First-principles data

gaseous BCl3(py), name: trichloro(pyridine)boron | binary-encounter-Bethe (BEB) theory on Hartree-Fock orbitals with an ωB97M-V threshold (remark: not checked against measurements) | maximum total ionisation cross section by electron impact 22.3 Å² | E(σ_max) for electron-impact ionization 74 eV
gaseous Ti(NMe2)2(OH)2, name: bis(dimethylamido)dihydroxotitanium | binary-encounter-Bethe (BEB) theory on Hartree-Fock orbitals with an ωB97M-V threshold (remark: not checked against measurements; Hartree-Fock's electronic state may differ from DFT's) | maximum total ionisation cross section by electron impact 22.1 Å² | E(σ_max) for electron-impact ionization 82 eV
gaseous MoCl2(OMe), name: dichloro(methoxo)molybdenum | binary-encounter-Bethe (BEB) theory on Hartree-Fock orbitals with an ωB97M-V threshold (remark: not checked against measurements; Hartree-Fock's electronic state may differ from DFT's) | maximum total ionisation cross section by electron impact 14.3 Å² | E(σ_max) for electron-impact ionization 78 eV
gaseous PbOF, name: fluorooxolead | binary-encounter-Bethe (BEB) theory on Hartree-Fock orbitals with an ωB97M-V threshold (remark: not checked against measurements; too low, as an outer core shell is left out) | maximum total ionisation cross section by electron impact 5.64 Å² | E(σ_max) for electron-impact ionization 88 eV
gaseous Ir(thd)(CO), name: carbonyl(2,2,6,6-tetramethyl-3,5-heptanedionato)iridium | binary-encounter-Bethe (BEB) theory on Hartree-Fock orbitals with an ωB97M-V threshold (remark: not checked against measurements; Hartree-Fock's electronic state may differ from DFT's) | maximum total ionisation cross section by electron impact 37.2 Å² | E(σ_max) for electron-impact ionization 80 eV
gaseous MoCl2Br, name: bromodichloromolybdenum | binary-encounter-Bethe (BEB) theory on Hartree-Fock orbitals with an ωB97M-V threshold (remark: not checked against measurements; Hartree-Fock's electronic state may differ from DFT's) | maximum total ionisation cross section by electron impact 13.8 Å² | E(σ_max) for electron-impact ionization 70 eV
gaseous AsH2Me, name: methylarsine | binary-encounter-Bethe (BEB) theory on Hartree-Fock orbitals with an ωB97M-V threshold (remark: not checked against measurements) | maximum total ionisation cross section by electron impact 7.78 Å² | E(σ_max) for electron-impact ionization 63 eV
gaseous Zn(NCO), name: (isocyanato)zinc | binary-encounter-Bethe (BEB) theory on Hartree-Fock orbitals with an ωB97M-V threshold (remark: not checked against measurements) | maximum total ionisation cross section by electron impact 7.05 Å² | E(σ_max) for electron-impact ionization 90 eV